First-principles data

According to optB88-vdW//r²SCAN+rVV10, the reaction O-H* + Ru(PhEt)(Et-chd) → O-Ru(PhEt)(Et-chd·H)* (Ru(PhEt)(Et-chd) = (1-ethyl-1,4-cyclohexadiene)(ethylbenzene)ruthenium) on methylated amorphous SiO₂ as a model for SiOCH, with 2.8 Si–CH₃ nm⁻² and 1.4 OH nm⁻² (1.45 nm² surface unit cell) (remark: not checked against measurements; one patch of a glass that a learned potential made; the slab may have a lower form) has a reaction energy (from the separated reactants to the adsorbed products) of -0.91 eV.